Calculated properties

## amorphous Zr63Hf17Sr13Al7 oxynitride with 25% N
DFT (r2SCAN) results
remark: a learned potential made the glass
low-frequency dielectric constant: 23.4

## non-crystalline Al0.68Y0.22Si0.1O1.55
r²SCAN with HSE06's shift results
remark: a learned potential made the glass
theoretical Tauc band gap: 5.94 eV
index of refraction at 633 nm: 1.714

## non-crystalline LaSiOxNy (La:Si = 51:49, O:N = 60:40)
hybrid DFT (HSE06) results
remark: a learned potential made the glass
theoretical energy gap including band tails: 4.04 eV

## non-crystalline Si0.55Al0.45O1.775
DFT (r2SCAN) results
remark: a learned potential made the glass
low-frequency dielectric constant: 5.34

## amorphous Sb28Ge23P14Te35
r²SCAN with HSE06's shift results
remark: a learned potential made the glass; this method failed a lab check: Tauc gap, between like materials
theoretical Tauc band gap: 0.375 eV

## non-crystalline In0.74Ge0.1Si0.09Zr0.07O1.63
DFT (r2SCAN) results
remark: a learned potential made the glass
low-frequency dielectric constant: 15.4

## non-crystalline Ga0.17Ge0.28Se0.55
r²SCAN+rVV10 results
remark: a learned potential made the glass
ρ: 4.754 g/cm^3
Young's modulus (Y): 31.9 GPa
average coordination number: 3.05
average bond length d_avg: 2.476 Å
E_form: -0.329 eV/atom

## non-crystalline Sc0.5Hf0.39Al0.11O1.695
r²SCAN+rVV10 results
remark: a learned potential made the glass
ρ: 6.372 g/cm^3
Young's modulus (Y): 153 GPa
average cation coordination number: 6.06
average bond length d_avg: 2.087 Å
E_form: -3.72 eV/atom

## non-crystalline Ge0.14As0.46S0.4
r²SCAN+rVV10 results
remark: a learned potential made the glass
ρ: 3.630 g/cm^3
Young's modulus (Y): 22.0 GPa
average coordination number: 2.75
average bond length d_avg: 2.355 Å
E_form: -0.0699 eV/atom

## non-crystalline Ge0.21Te0.17S0.62
r²SCAN with HSE06's shift results
remark: a learned potential made the glass
index of refraction at 1550 nm: 2.339

## non-crystalline In0.46Ga0.27Zn0.27O1.36
r²SCAN+rVV10 results
remark: a learned potential made the glass
ρ: 6.186 g/cm^3
Young's modulus (Y): 110 GPa
average cation coordination number: 4.97
average bond length d_avg: 2.056 Å
E_form: -1.79 eV/atom

## non-crystalline Si0.79B0.16Ti0.05O1.92
r²SCAN+rVV10 results
remark: a learned potential made the glass
ρ: 2.239 g/cm^3
Young's modulus (Y): 58.0 GPa
average cation coordination number: 3.83
average bond length d_avg: 1.598 Å
E_form: -2.91 eV/atom